First-principles data

AlRu (space group Pm-3m), substrate-free layer, 2.32 nm thick, parallel to the (110) plane, 11 monolayers, 300 K, transport along [1-10] by r²SCAN (remark: not checked against measurements; magnetic here, unlike the bulk, perhaps spuriously; functionals differ widely on its moments) -> width-normalised ballistic conductance for a chemical potential shift of -0.2 eV 30.8 G₀/nm, width-normalised ballistic conductance for a chemical potential shift of -0.1 eV 29.0 G₀/nm, width-normalised ballistic conductance for a chemical potential shift of +0.1 eV 25.6 G₀/nm, width-normalised ballistic conductance for a chemical potential shift of +0.2 eV 22.2 G₀/nm
TaN (space group P-6m2), substrate-free layer, 0.72 nm thick, parallel to the (0001) plane, 5 atomic planes, Ta termination on each side, ordered Cl adsorption on the top surface at 6.7 atoms nm⁻², [11-20] transport at 300 K by PBEsol + non-self-consistent spin-orbit coupling on rescaled r2SCAN geometries (remark: not checked against measurements; a slightly lower magnetic state may exist; the adsorbed atoms are so close that they probably repel and overlap) -> width-normalised ballistic conductance for a chemical potential shift of -0.2 eV 6.10 G₀/nm, width-normalised ballistic conductance for a chemical potential shift of -0.1 eV 5.38 G₀/nm, width-normalised ballistic conductance for a chemical potential shift of +0.1 eV 3.26 G₀/nm, width-normalised ballistic conductance for a chemical potential shift of +0.2 eV 2.63 G₀/nm
AlNi (space group Pm-3m), substrate-free layer, 1.07 nm thick, parallel to the (111) plane, 13 atomic planes, Al termination on each side, ordered Cl adsorption on the top surface at 7.1 atoms nm⁻², [10-1] transport at 300 K by r²SCAN (remark: not checked against measurements) -> Sharvin conductance per unit width 9.25 G₀/nm, area-normalized ballistic conductance 0.668 ×10¹⁵ S/m², ballistic G/A as a fraction of the bulk value 0.649, CRTA conductivity divided by the bulk value at identical τ 0.505, ballistic conductance ratio G/G_clean (same crystallographic direction) 0.982
Os (space group P63/mmc), free-standing 3.09 nm thick (10-10) film, 26 atomic layers, both faces Os-terminated and cut 0.79 Å above the next layer, 300 K, current along [1-210] by RPBE on rescaled r2SCAN geometries (remark: not checked against measurements; functionals differ widely on its moments) -> Sharvin conductance per unit width 44.2 G₀/nm, area-normalized ballistic conductance 1.10 ×10¹⁵ S/m², ballistic G/A as a fraction of the bulk value 0.942, CRTA conductivity divided by the bulk value at identical τ 0.800, majority-spin ballistic conductance fraction G_maj/(G_maj + G_min) 51 %
CoSi2 (space group Fm-3m), substrate-free layer, 3.99 nm thick, parallel to the (111) plane, atomic layers: 39, termination: Si on Co (both faces), unrelaxed first interlayer spacing: 0.77 Å, temperature: 300 K, current direction: [1-21] by PBEsol on rescaled r2SCAN geometries (remark: not checked against measurements) -> width-normalised ballistic conductance for a chemical potential shift of -0.2 eV 41.6 G₀/nm, width-normalised ballistic conductance for a chemical potential shift of -0.1 eV 39.6 G₀/nm, width-normalised ballistic conductance for a chemical potential shift of +0.1 eV 36.8 G₀/nm, width-normalised ballistic conductance for a chemical potential shift of +0.2 eV 34.3 G₀/nm
Co (space group Fm-3m), substrate-free layer, 1.21 nm thick, parallel to the (100) plane, 7 monolayers, 300 K, transport along [001] by PBEsol (remark: not checked against measurements) -> Sharvin conductance per unit width 22.8 G₀/nm, area-normalized ballistic conductance 1.46 ×10¹⁵ S/m², ballistic G/A as a fraction of the bulk value 0.837, CRTA conductivity divided by the bulk value at identical τ 0.849, majority-spin ballistic conductance fraction G_maj/(G_maj + G_min) 35 %
TiAl3 (space group I4/mmm), substrate-free layer, 1.07 nm thick, parallel to the (001) plane, D022 structure, 5 atomic layers, both faces Al-terminated, 300 K, current along [110] by PBEsol on rescaled r2SCAN geometries (remark: not checked against measurements) -> width-normalised ballistic conductance for a chemical potential shift of -0.2 eV 5.35 G₀/nm, width-normalised ballistic conductance for a chemical potential shift of -0.1 eV 5.52 G₀/nm, width-normalised ballistic conductance for a chemical potential shift of +0.1 eV 5.09 G₀/nm, width-normalised ballistic conductance for a chemical potential shift of +0.2 eV 5.01 G₀/nm
Au (space group Fm-3m), substrate-free layer, 1.19 nm thick, parallel to the (111) plane, 5 monolayers, 300 K, transport along [1-21] by PBEsol on rescaled r2SCAN geometries (remark: not checked against measurements) -> Sharvin conductance per unit width 13.1 G₀/nm, area-normalized ballistic conductance 0.863 ×10¹⁵ S/m², ballistic G/A as a fraction of the bulk value 0.977, CRTA conductivity divided by the bulk value at identical τ 0.970
Ir (space group Fm-3m), substrate-free layer, 1.78 nm thick, parallel to the (111) plane, 8 monolayers, 300 K, transport along [10-1] by r²SCAN (remark: not checked against measurements) -> Sharvin conductance per unit width 39.9 G₀/nm, area-normalized ballistic conductance 1.74 ×10¹⁵ S/m², ballistic G/A as a fraction of the bulk value 0.866, CRTA conductivity divided by the bulk value at identical τ 0.726
Rh (space group Fm-3m), substrate-free layer, 1.14 nm thick, parallel to the (100) plane, 6 layers of atoms, upper face decorated with ordered hydrogen adatoms (6.9 nm⁻²), J ∥ [001], T = 300 K by PBEsol on rescaled r2SCAN geometries (remark: not checked against measurements) -> width-normalised ballistic conductance for a chemical potential shift of -0.2 eV 23.6 G₀/nm, width-normalised ballistic conductance for a chemical potential shift of -0.1 eV 22.4 G₀/nm, width-normalised ballistic conductance for a chemical potential shift of +0.1 eV 22.8 G₀/nm, width-normalised ballistic conductance for a chemical potential shift of +0.2 eV 24.4 G₀/nm
MoP (space group P-6m2), substrate-free layer, 1.75 nm thick, parallel to the (0001) plane, 11 atomic planes, Mo termination on each side, ordered N adsorption on the top surface at 5.5 atoms nm⁻², [1-100] transport at 300 K by RPBE on rescaled r2SCAN geometries (remark: not checked against measurements) -> Sharvin conductance per unit width 10.4 G₀/nm, area-normalized ballistic conductance 0.459 ×10¹⁵ S/m², ballistic G/A as a fraction of the bulk value 0.768, CRTA conductivity divided by the bulk value at identical τ 0.414, ballistic conductance ratio G/G_clean (same crystallographic direction) 0.757
Cu (space group Fm-3m), free-standing 0.72 nm thick (100) film, 4 atomic layers, with 7.8 Cl atoms/nm² adsorbed in an ordered layer on the top face, 300 K, current along [001] by RPBE on rescaled r2SCAN geometries (remark: not checked against measurements) -> Sharvin conductance per unit width 6.43 G₀/nm, area-normalized ballistic conductance 0.678 ×10¹⁵ S/m², ballistic G/A as a fraction of the bulk value 0.645, CRTA conductivity divided by the bulk value at identical τ 0.445, ballistic conductance ratio G/G_clean (same crystallographic direction) 0.652
ScAl3 (space group Pm-3m), substrate-free layer, 1.02 nm thick, parallel to the (100) plane, 5 atomic planes, Al termination on each side, ordered Cl adsorption on the top surface at 6 atoms nm⁻², [010] transport at 300 K by PBEsol on rescaled r2SCAN geometries (remark: not checked against measurements) -> Sharvin conductance per unit width 5.31 G₀/nm, area-normalized ballistic conductance 0.404 ×10¹⁵ S/m², ballistic G/A as a fraction of the bulk value 0.691, CRTA conductivity divided by the bulk value at identical τ 0.549, ballistic conductance ratio G/G_clean (same crystallographic direction) 0.768
W (space group Im-3m), substrate-free layer, 1.12 nm thick, parallel to the (110) plane, 5 monolayers, 300 K, transport along [1-1-1] by PBEsol + non-self-consistent spin-orbit coupling on rescaled r2SCAN geometries (remark: not checked against measurements) -> width-normalised ballistic conductance for a chemical potential shift of -0.2 eV 14.9 G₀/nm, width-normalised ballistic conductance for a chemical potential shift of -0.1 eV 15.2 G₀/nm, width-normalised ballistic conductance for a chemical potential shift of +0.1 eV 17.4 G₀/nm, width-normalised ballistic conductance for a chemical potential shift of +0.2 eV 18.1 G₀/nm
Ta (space group Im-3m), substrate-free layer, 0.47 nm thick, parallel to the (110) plane, 2 monolayers, 300 K, transport along [001] by PBEsol + non-self-consistent spin-orbit coupling on rescaled r2SCAN geometries (remark: not checked against measurements) -> width-normalised ballistic conductance for a chemical potential shift of -0.2 eV 13.3 G₀/nm, width-normalised ballistic conductance for a chemical potential shift of -0.1 eV 13.8 G₀/nm, width-normalised ballistic conductance for a chemical potential shift of +0.1 eV 12.4 G₀/nm, width-normalised ballistic conductance for a chemical potential shift of +0.2 eV 10.9 G₀/nm
Mo (space group Im-3m), free-standing 0.47 nm thick (100) film, 3 atomic layers, 300 K, current along [011] by RPBE on rescaled r2SCAN geometries (remark: not checked against measurements) -> Sharvin conductance per unit width 8.46 G₀/nm, area-normalized ballistic conductance 1.38 ×10¹⁵ S/m², ballistic G/A as a fraction of the bulk value 1.18, CRTA conductivity divided by the bulk value at identical τ 0.756, majority-spin ballistic conductance fraction G_maj/(G_maj + G_min) 62 %